{"formula": "Ba3TiS5", "sg": "I4/mcm", "xc": "r²SCAN with spin–orbit coupling", "intrinsic S at T = 900 K (DOS scattering model) [uV/K]": 776}
{"formula": "ZnWN2", "sg": "P63/mmc", "xc": "HSE06 with spin–orbit coupling", "intrinsic S at T = 600 K (DOS scattering model) [uV/K]": 476, "intrinsic S at T = 900 K (DOS scattering model) [uV/K]": 342}
{"formula": "AgCd2GaO4", "sg": "I-42m", "xc": "HSE06 with spin–orbit coupling", "intrinsic S at T = 600 K (DOS scattering model) [uV/K]": -819, "intrinsic S at T = 900 K (DOS scattering model) [uV/K]": -525}
{"formula": "BaAg2SiSe4", "sg": "I222", "xc": "HSE06 with spin–orbit coupling", "intrinsic S at T = 600 K (DOS scattering model) [uV/K]": -531, "intrinsic S at T = 900 K (DOS scattering model) [uV/K]": -301}